Computed values

Si2CN in R-3m by PET-MAD-S 1.6 (machine-learned potential) (remark: without LO-TO splitting) → ω_max(Γ) 676 cm⁻¹
CaPd2As2 in I4/mmm, -4.5% biaxial strain in the (001) plane by DFT (PBEsol) (remark: without LO-TO splitting) → ω_max(Γ) 253 cm⁻¹
SnSiO4 in Cmmm, +2.4% biaxial strain in the (001) plane, other dimensions held by PET-OMAD-S (machine-learned potential) (remark: without LO-TO splitting) → ω_max(Γ) 760 cm⁻¹
LiSAF in P312 by PET-MAD-S 1.6 (machine-learned potential) (remark: without LO-TO splitting) → ω_max(Γ) 584 cm⁻¹
Al4PSb3 in P-4m2, +4.5% shear strain between [001] and [110] by DFT (PBEsol) (remark: without LO-TO splitting) → ω_max(Γ) 377 cm⁻¹
Zr2FeSe2S2 in Cm by SevenNet-l3i5+D3(BJ) (machine-learned potential) (remark: without LO-TO splitting) → ω_max(Γ) 414 cm⁻¹
Cs2LiYF6 in Fm-3m by DFT-LDA (remark: without LO-TO splitting) → ω_max(Γ) 467 cm⁻¹
SnCdZn4O6 in R3 by CHGNet 0.3.0 (machine-learned potential) (remark: without LO-TO splitting) → ω_max(Γ) 484 cm⁻¹
NiAs-type MoN in P63/mmc by PET-OMAD-S (machine-learned potential) (remark: without LO-TO splitting) → ω_max(Γ) 632 cm⁻¹
InHF2 in P4/mmm, +3% biaxial strain in the (001) plane by DFT (PBEsol) (remark: without LO-TO splitting) → ω_max(Γ) 1822 cm⁻¹
ZrSi4C3Ge2 in P3m1 by MACE-MPA-0 (machine-learned potential) (remark: without LO-TO splitting) → ω_max(Γ) 799 cm⁻¹
Sc5N4P in I4/m by PET-MAD-S 1.6 (machine-learned potential) (remark: without LO-TO splitting) → ω_max(Γ) 562 cm⁻¹
RuCo3Si8 in C2/m by PET-OMat-S (machine-learned potential) (remark: without LO-TO splitting) → ω_max(Γ) 355 cm⁻¹
ordered Sc0.5In0.5N in P4/mmm, -0.5% uniaxial strain along [001] by PET-MAD-S 1.6 (machine-learned potential) (remark: without LO-TO splitting) → ω_max(Γ) 528 cm⁻¹
Na2MgSn in P63/mmc by DFT (PBEsol) (remark: without LO-TO splitting) → ω_max(Γ) 236 cm⁻¹
TiTaC2 in P4/mmm, on the lattice of VTaC2 by MACE-MPA-0 (machine-learned potential) (remark: without LO-TO splitting) → ω_max(Γ) 635 cm⁻¹